First-principles data

* NbFe6Al5 [Immm]: DFT-r2SCAN elastic constant (C11) 242 GPa, elastic constant (C12) 65.7 GPa, elastic constant (C13) -0.5 GPa, elastic constant (C22) 214 GPa, elastic constant (C23) 85.7 GPa, elastic constant (C33) 239 GPa